Computed values

| Crystal | System | Method | Remark | Result |
|---|---|---|---|---|
| H-covered Ge(100)-p(2×1) with all dimers doubly occupied (one H per dimer Ge) | O atom (in HO3Ru; bonded to Ru, and to Ge of the surface) of reacted RuO4 (split into GeHO3Ru (with GeH from the slab, on Ge) and O (on Ge)), adsorbed at a surface density of 0.78 × 10¹⁴ per cm² | PBEsol ΔSCF on r²SCAN+rVV10 geometries | not checked against measurements; other products may be lower; less sure, as electrons probably drifted into a level that the hole pulls down | O 1s core-electron binding energy shift (ΔCEBE) relative to O bound to Ru in an isolated RuO4 molecule -5.29 eV |
| beta-trisilicon tetranitride | Tc_Si defect, charge 0, spin 1/2, about Cs symmetry, nucleus: Si with 4 N at 1.71 to 1.75 Å, 3.01 Å from the atom with the most spin, mean of 2 alike | PBEsol on HSE06 geometries | the isotropic part lacks core polarization | Si-29 contact hyperfine constant 0.48 MHz; ²⁹Si anisotropic hyperfine parameter b (with A∥ = a + 2b) -0.75 MHz |